Compound & Space group & Case & Method & Calculated band-gap energy [eV] & experiment \\
\hline
Ba2CN2I2 & C2/m & - & r²SCAN & 3.98 & - \\
tetragonal PbCsCl$_3$ & I4/mcm & - & DD-r2SCANH & 4.05 & - \\
trigonal Hg$_2$CdS$_3$ & P3m1 & - & B3LYP & 1.04 & - \\
tetragonal ZrO$_2$ & - & +2% uniaxial strain along [001], other dimensions held & HSE06 & 5.77 & unstrained ZrO2 (tetragonal, P42/nmc): band gap 5.8 eV \\
monoclinic AuAgPt$_2$ & P2/m & +1% biaxial strain in the (001) plane & PBEsol & 0.00 & - \\
Li3UO4 & I4/mmm & +2% uniaxial strain along [100] & PBEsol & 0.18 & - \\
monoclinic Zn$_2$CaPBr$_3$ & Pm & - & r²SCAN & 2.26 & - \\
MoVB4 & Immm & - & HSE06 & 0.00 & - \\
Ga3BP3Sb & Amm2 & on the lattice of Al3BP3Sb & r²SCAN & 1.06 & - \\
YbNi2Si2 & I4/mmm & +0.75% biaxial strain in the (100) plane & r²SCAN & 0.00 & - \\
orthorhombic Mg$_3$TeS$_2$ & Cmc2$_1$ & - & r²SCAN & 3.46 & - \\
2H-AlCuO$_2$ & - & +1% biaxial strain in the (11-20) plane & HSE06 & 3.37 & - \\
rhombohedral Co$_3$IrHf$_2$ & R-3m & - & HSE06 & 0.00 & - \\
orthorhombic PdPtMgSi & Pmmm & on the lattice of MgPtPdGe & HSE06 & 0.00 & - \\
orthorhombic GaAl$_2$Ag$_3$Au$_3$Y$_3$ & Imm2 & +2.4% uniaxial strain along [001] & HSE06 & 0.00 & - \\
ScIr2Al3 & P6/mmm & - & HSE06 & 0.00 & - \\